Simulation summary

Be-substituted rocksalt MgO (2 Be_Mg per 16-f.u. cell), single quasirandom P1 structure, (001) thin film at a biaxial misfit strain of -2%, pseudocubic lattice parameters a ≤ b | LDA (remark: the same calculation in r2SCAN+rVV10 missed its lab check; r2SCAN+rVV10 missed a lab check of how strain shifts anatase's soft mode) | soft-mode frequency along a 519 cm-1 | soft-mode frequency along b 199 cm-1 | soft-mode frequency along c 381 cm-1 | soft-mode share of the ionic permittivity along a 0.09 | soft-mode share of the ionic permittivity along b 0.10 | soft-mode share of the ionic permittivity along c 0.14
reactant complex for gas-phase oxidative addition of H2O to IrCl(CO)2 to give IrH(OH)Cl(CO)2, singlet spin state | ωB97X-D3(BJ) | O-H distance (bond that the reaction breaks) 0.98 Å | O-H Mayer bond order (bond that the reaction breaks) 0.92 | Ir-O distance (bond that the reaction forms) 2.16 Å | Ir-O Mayer bond order (bond that the reaction forms) 0.35 | Ir-H distance (bond that the reaction forms) 2.49 Å | Ir-H Mayer bond order (bond that the reaction forms) 0.00
Bi2 Tl1 in P6/mmm, no. 191, r2SCAN-optimized geometry | LAK + Boltzmann transport with a constant relaxation time (remark: the same calculation in r2SCAN missed its lab check on Hall coefficients for a constant mean free path; without dispersion, so weakly bound layers or chains may lie too far apart; the lattice has imaginary phonons at 295 K in one or more functionals; a component's sign depends on the scattering that is assumed) | ordinary weak-field Hall coefficient at 295 K (negative if electron-like) (field along a) 0.064 ×10⁻¹⁰ m³/C | ordinary weak-field Hall coefficient at 295 K (negative if electron-like) (field along c) -2.97 ×10⁻¹⁰ m³/C | ordinary weak-field Hall coefficient at 295 K (negative if electron-like) (averaged over directions) -0.947 ×10⁻¹⁰ m³/C
Te1 Zr3 in I-4, no. 82, r2SCAN-optimized geometry | PBEsol + Boltzmann transport with a constant mean free path (remark: the same calculation in r2SCAN missed its lab check) | ordinary weak-field Hall coefficient at 295 K (negative if electron-like) (field along a) -6.33 ×10⁻¹⁰ m³/C | ordinary weak-field Hall coefficient at 295 K (negative if electron-like) (field along c) 4.71 ×10⁻¹⁰ m³/C | ordinary weak-field Hall coefficient at 295 K (negative if electron-like) (averaged over directions) -2.65 ×10⁻¹⁰ m³/C
Pb4 Pt1 in P4/nbm, no. 125, r2SCAN-optimized geometry | r²SCAN + SOC + Boltzmann transport with a constant relaxation time (remark: the same calculation in r2SCAN missed its lab check on Hall coefficients for a constant mean free path; the mean Hall coefficient's sign depends on the scattering that is assumed) | ordinary weak-field Hall coefficient at 295 K (negative if electron-like) (field along a) 1.49 ×10⁻¹⁰ m³/C | ordinary weak-field Hall coefficient at 295 K (negative if electron-like) (field along c) -3.35 ×10⁻¹⁰ m³/C | ordinary weak-field Hall coefficient at 295 K (negative if electron-like) (averaged over directions) -0.121 ×10⁻¹⁰ m³/C
gaseous SeBr4, name: selenium tetrabromide | binary-encounter-Bethe (BEB) theory on Hartree-Fock orbitals with an ωB97M-V threshold (remark: not checked against measurements) | total electron-impact ionization cross section at 10 eV 0.128 Å² | total electron-impact ionization cross section at 12 eV 1.11 Å² | total electron-impact ionization cross section at 15 eV 4.05 Å² | total electron-impact ionization cross section at 20 eV 8.98 Å² | total electron-impact ionization cross section at 30 eV 14.8 Å² | total electron-impact ionization cross section at 50 eV 18.9 Å²
SiCl adlayer on the Ni/Si-terminated NiSi(111) surface, surface cell area 1.16 nm² | r²SCAN+rVV10//rev-vdW-DF2 (remark: not checked against measurements; the surface itself rearranges) | mean formation energy per adsorbate (5.2 per nm², against SiH4(g), HCl(g) and H2(g)) -1.51 eV
a-InGaZnO (In:Ga:Zn = 3:1:2), O atom (bonded to 1 In, 1 Ga and 1 Zn at 1.86 to 2.17 Å), pristine structure from quench run 1 | LAK on r²SCAN geometries (remark: such values missed their lab check; a learned potential made the glass) | quadrupole coupling C_Q of ¹⁷O 2.66 MHz
orthorhombic Hf0.5Zr0.5O2(100) on amorphous SiO2, Si atom (bonded to 3 O at 1.64 to 1.73 Å and 1 Hf at 2.83 Å; 1.3 Å from the defect's centre; 0.4 Å into the amorphous SiO2 from the interface) at an O vacancy (charge -1; spin moment 1 μB; 0.3 Å into the orthorhombic Hf0.5Zr0.5O2 from the interface) in a stack | HSE06 ΔSCF (remark: atoms' shifts narrowly missed their lab check; one small model of the interface; the alloy is an ordered stand-in; the mean of any spin-split line; the frozen core made Si's shifts 12% too large in test molecules) | core-level Si 2p binding-energy shift (relative to the mean line inside the amorphous SiO2 without the defect) -2.42 eV
TiCl4 on hydroxyl-covered α-Al2O3 (0001) with μ1-OH and bridging OH densities of 5.1 and 5.1 nm⁻², respectively, undissociated, 0.73 molecules/nm² | r²SCAN+rVV10 (remark: not checked against measurements) | adsorption energy (negative if bound) -1.09 eV
4H-SiC in P6_3mc, no. 186, C-site vacancy (V_C), 4H polytype, charge -1, spin 1/2, on the quasi-cubic site of C, about Cs symmetry, nucleus: Si with 3 C at 1.88 to 1.93 Å, with the most spin, mean of 2 alike | HSE06 (remark: the isotropic part lacks core polarization) | isotropic ²⁹Si hyperfine coupling a -294 MHz | axial ²⁹Si hyperfine coupling b (A∥ = a + 2b) -28.6 MHz
Ru1 Si1 in Pm-3m, no. 221, freestanding 1.24-nm-thick (110)-oriented thin film, 6 ML, T = 300 K, I ∥ [001] | PBEsol on rescaled r²SCAN geometries (remark: not checked against measurements) | ballistic conductance per width (Fermi level shifted by -0.2 eV) 12.7 G₀/nm | ballistic conductance per width (Fermi level shifted by -0.1 eV) 12.5 G₀/nm | ballistic conductance per width (Fermi level shifted by +0.1 eV) 11.7 G₀/nm | ballistic conductance per width (Fermi level shifted by +0.2 eV) 11.2 G₀/nm
gas-phase dissociation AcOnBu⁻ (in loosely held pieces) → CH3C(O)OCH2 + nPr⁻, parent molecule: butyl acetate | ωB97M-V//ωB97X-D3(BJ) (remark: not checked against measurements; a structure keeps a stray imaginary mode; the ion is at best metastable) | dissociation energy at 0 K 3.57 eV
the (-301) twin boundary in β-Ga2O3 | r2SCAN | shortest Ga-Ga distance 3.04 Å | shortest Ga-O distance 1.80 Å | shortest O-O distance 2.42 Å
dried a-SiO2 with strained, exposed Si sites and 1.4 free OH/nm², reaction O-H* + SiMe3(NMe2) → O-SiMe3* + HNMe2 (SiMe3(NMe2) = (dimethylamino)trimethylsilane), 1.45 nm² slab cell, gas phase at 10 Pa | transition-state theory on rev-vdW-DF2//r²SCAN+rVV10 (remark: this method missed its lab check on sticking probabilities; one patch of a glass that a learned potential made; the slab has a lower form; with estimated vibrations) | log10 of the net rate per site in s⁻¹, ignoring competing reactions (150 °C) -0.8 | log10 of the net rate per site in s⁻¹, ignoring competing reactions (250 °C) 1.4 | log10 of the net rate per site in s⁻¹, ignoring competing reactions (350 °C) 1.2 | log10 of the net rate per site in s⁻¹, ignoring competing reactions (450 °C) 0.9
In substitutional at the Te site of freestanding single-layer 2H-MoTe2 | rev-vdW-DF2 (remark: a lower bound, as the guest's own compounds aren't counted; not checked against measurements) | formation energy when neutral (Mo-rich, with In from solid In) 2.22 eV | formation energy when neutral (Te-rich, with In from solid In) 2.49 eV